Q: What does HSE06@PBE give for Ge3N4 (P31c) (-1.6% biaxial strain in the (0001) plane)?
A: The calculated band gap is 4.02 eV.

Q: What does DFT (PBE) give for Pb4Zn2SeTe5 (Pm) (-1% uniaxial strain along [100])?
A: The calculated smallest direct gap is 0.926 eV.

Q: What does DFT (PBE) give for BeTe (No. 216)?
A: The static dielectric constant is 8.6.

Task: estimate the EAM (force field) result for Ti2TaCo6Al3 (No. 25) (+1% biaxial strain parallel to (001)).
Answer: volume 14.0 Å³/atom

Task: estimate the PBE0@PBE result for cubic K2SnBr6 (Fm-3m).
Answer: calculated band gap 2.89 eV

Q: What does r2SCAN meta-GGA give for RuIr5 (No. 12) (-3.6% [001] uniaxial strain)?
A: The volume is 13.8 Å³/atom.

Q: What does DFT (PBE) give for Ta2Mo2Co11Ni (No. 38) (-1.5% biaxial strain parallel to (001))?
A: The density of states within about 0.4 eV of the Fermi level is 0.887 states/eV per atom, the spin polarisation near the Fermi level is -4.60 % and the largest spin moment on one atom is 0.234 μB.

Q: What does SCAN give for InAlAsSb (No. 25) (remark: doubtful: it includes the strain energy of another functional's geometry)?
A: The formation energy is -0.28 eV/atom.

Q: What does DFT (PBE) give for 33R-SiC (-1% [1-100] uniaxial strain)?
A: The hole mass (harmonic mean over directions) is 0.674 m_e, the energy relative to the unstrained cell is 1.520 meV/atom and the uniaxial stress, positive in tension is -4.631 GPa.
Experiment gives unstrained SiC (alpha, wurtzite, P63mc) a hole mass of 1 m_e (300 K).

Q: What does DFT (PBEsol) give for InGaAl2O6 (No. 146) (P = 5 GPa)?
A: The static dielectric constant is 11.9.

Q: What does DFT (PBEsol) give for ordered Cd0.875Hg0.125S (No. 8) (-2% biaxial strain parallel to (010))?
A: The longest distance from Hg to its first shell of neighbours is 2.539 Å and the strain normal to the (010) plane is 2.405 %.

Q: What does DFT (PBEsol) give for FeCo2Ni (No. 123) (+3.6% biaxial strain parallel to (001))?
A: The volume is 10.8 Å³/atom.